Computed values

[r2SCAN meta-GGA] InGaZnO4 (amorphous, quench rate = 3 K/ps), O atom (bonded to 1 In, 2 Ga and 1 Zn; 3.18 Å from the defect) at interstitial H (charge +1; as a hydroxyl; nearest metals Zn at 2.3 Å, In at 2.7 Å, In at 2.7 Å, In at 2.8 Å and Zn at 3.0 Å) (remark: not checked against measurements; a learned potential made the glass; without the cell's charged background, about 0.2 eV higher per unit of positive charge; with the core hole its sign may differ): initial-state O 1s binding-energy shift (relative to its element's mean in the defect-free film) = 0.14 eV, initial-state O 1s binding-energy shift (relative to the same atom without the defect) = -0.01 eV
[transition-state theory on optB88-vdW//r2SCAN+rVV10] amorphous SiO2 with 4.1 OH/nm², reaction O-[C2H6ClSi]* + MoO2Cl2 → O-MoOCl2(O[C2H6ClSi])* at a full inhibitor layer of dichlorodimethylsilane (bound by SiMe2Cl2 + H* → SiC2H6Cl* + HCl; 2.8 per nm²), less one molecule per cell,, surface cell area 1.45 nm², p = 10 Pa (remark: not checked against measurements; an unconfirmed saddle; one patch of a glass that a learned potential made; the product can fall back, so it assumes a further step that takes 1 s; the slab has a lower form; with estimated vibrations): log10 of the net rate per site in s⁻¹, ignoring competing reactions (250 °C) = -12.2, log10 of the net rate per site in s⁻¹, ignoring competing reactions (400 °C) = -9.8, log10 of the net rate per site in s⁻¹, ignoring competing reactions (550 °C) = -10.2